DFT results

At the r2SCAN+U level, Nd2Mo2O7 [I41/a] shows a dω_max/dP of 4.3 cm-1/GPa, a −d ln ω$_{max}$/d ln V of 1.18, a γ$_{min}$ for phonon modes with ω ≥ 50 cm-1 of 0.48 and a bulk modulus (K) of 191 GPa.
At the r2SCAN+U level, rhombohedral Mn$_2$FeNbO$_6$ [R3, #146] (calculated at 600 K) shows a third-order force as a percentage of the second-order force for classical thermal displacements of 23, a Γ$_{4ph}$ as a percentage of Γ$_{total}$ for heat-carrying phonons of 13 and an off-diagonal contribution to lattice thermal conductivity in percent of 28.